Computed values

Crystal & Symmetry & Theory & Bulk modulus [GPa] & lab value \\
\hline
fcc iridium & Fm-3m & optB88-vdW & 352 & bulk modulus 355 GPa (fcc) \\